DFT results

When AgNi₃Fe₂O₁₀B₂ [P2/m, monoclinic] is calculated with r2SCAN+U, the average volume per atom is 9.9 Å³/atom.